Task: estimate the HSEsol result for cubic spinel zinc indate.
Answer: calculated band-gap energy 2.62 eV

Q: What does DFT (r2SCAN) give for NaVO2 [#12] (remark: doubtful: the gap is so narrow that the bands may be crossed or inverted)?
A: The calculated band-gap energy is 0.13 eV.